r2SCAN meta-GGA run on La2HfRh4As3 (P-4m2) finished: nearest neighbours (Rh–As) = 2.49 Å, nearest neighbours (Hf–Rh) = 2.61 Å, nearest neighbours (La–As) = 3.14 Å